P21/c monoclinic phase of HfO₂ with Al dopants at 6.25% of cation sites and charge-neutralizing O vacancies at 1.56% of sites, epitaxial constraint: polar phase (111), biaxial strain +3%, orientation of lowest energy for this phase, 1 SQS, Hf₃₀Al₂O₆₃; LDA (remark: not checked against measurements); shortest lattice parameter of the pseudocubic cell: 4.906 angstrom; pseudocubic lattice parameter b_pc, with a_pc ≤ b_pc ≤ c_pc: 5.067 angstrom; longest edge of the pseudocubic cell: 5.243 angstrom
a-InGaZnO₄ (low density, 4.75 g/cc), In atom (bonded to 6 O; 3.78 Å from the defect) at an O vacancy holding one H (charge +1; as H on metal; the missing O was bonded to 2 Ga and 1 Zn; nearest metals Ga at 1.7 Å, Ga at 1.9 Å, Zn at 2.3 Å, Ga at 3.6 Å and In at 3.8 Å); r2SCAN (remark: such values missed their lab check, which had only other elements; a learned potential made the glass); ¹¹⁵In C_Q: -91 MHz; quadrupolar asymmetry: 0.56